According to optB88-vdW//rev-vdW-DF2, CH3C(CH3)OH adsorbed on Ru(0001) (remark: the same calculation in rev-vdW-DF2 missed its lab check) has a ΔE$_{f}$ (vs. CH$_{4}$(g), H$_{2}$O(g), H$_{2}$(g)) of 1.68 eV.